DFT results

HSE06 gives interstitial C near the interface of SiO2 on the polar faces of 4H-SiC (model 3) (3.6 Å into the 4H-SiC from interface 2, the C face, (000-1), of 4H-SiC against SiO2, bonded to 1 C + 3 Si at charge +2, bonded to 1 C + 3 Si at charge -2) (remark: one site in one model; this method missed its lab check) an effective correlation energy U (negative for negative-U behavior), charge state +1 of 0.69 eV.